{"formula": "BaPbHf2O6", "sg": "Pmm2", "xc": "DFT-PBEsol", "electron band mass [m₀]": 0.94}